Computed values

| Compound | Method | Remark | Result |
|---|---|---|---|
| hexagonal ScAl3C3(0001) grown on cubic MgAl2O4(111) | r²SCAN+rVV10 | - | interfacial work of separation 4.18 J m-2; smallest cross-interface atomic separation 2.02 Å; interface dipole 1.84 eV |
| cubic Pt(110) grown on tetragonal ZrH2(112), coincidence cell 3 | r²SCAN+rVV10 | - | interfacial work of separation 3.88 J m-2; smallest cross-interface atomic separation 2.18 Å; interfacial contact potential 2.27 eV |
| orthorhombic BaTiO3(010) grown on tetragonal SnO(001) | r²SCAN+rVV10 | - | interfacial work of separation 0.373 J m-2; smallest cross-interface atomic separation 3.27 Å; interface dipole -0.242 eV |
| cubic Al(111) grown on orthorhombic Ca2Si(001) | r²SCAN+rVV10 | this method failed a lab check: work of separation | interfacial work of separation 1.28 J m-2 |
| monoclinic V2Se9(110) grown on cubic BaSnO3(100) | r²SCAN+rVV10 | - | interfacial work of separation 0.697 J m-2; smallest cross-interface atomic separation 1.68 Å; interface dipole 0.480 eV |
| monoclinic Bi2O3(10-1) grown on orthorhombic Cs2S3(010) | r²SCAN+rVV10 | - | interfacial work of separation 0.637 J m-2; smallest cross-interface atomic separation 2.83 Å; interface dipole 1.14 eV |
| cubic SrN2O6(100) grown on cubic GaP(100) | r²SCAN+rVV10 | - | interfacial work of separation 0.318 J m-2; smallest cross-interface atomic separation 2.25 Å; interface dipole 0.183 eV |
| Pm-3m KMgH3(110) on Fm-3m KH(110), fit 2 | r²SCAN+rVV10 | - | interfacial work of separation 0.611 J m-2; smallest cross-interface atomic separation 2.61 Å; interface dipole 0.875 eV |
| Ni(001) deposited on Ti-terminated Ti2SC(0001) | r²SCAN+rVV10 | - | interfacial work of separation 4.92 J m-2; adhesion energy Wad (capped at twice the metal's surface energy) 4.92 J m-2; angle of contact 46.5 degrees; film–substrate separation 2.09 Å |
| cubic Rh(100) grown on tetragonal AgTcO4(001) | r²SCAN+rVV10 | this method failed a lab check: work of separation | interfacial work of separation 1.58 J m-2 |
| P63/mmc Mo2GaC(0001) on Fm-3m HfO2(111) | r²SCAN+rVV10 | this method failed a lab check: work of separation | interfacial work of separation 1.90 J m-2 |
| Fm-3m ZrB12(110) on Fm-3m MgO(100) | r²SCAN+rVV10 | this method failed a lab check: work of separation | interfacial work of separation 1.06 J m-2 |